monoclinic Nb3Ni5Sb5 (100) [C2, #5], 13.8 Å thick film | HISS+SOC (remark: doubtful: it includes the strain energy of another functional's geometry) | surface energy per unit area: 1.83 J/m^2
monoclinic Y3Cu4Si2 (110) [C2/m, #12], 7.6 Å thick film | r2SCAN+SOC | DOS within ~0.2 eV of EF: 0.586 states/eV per atom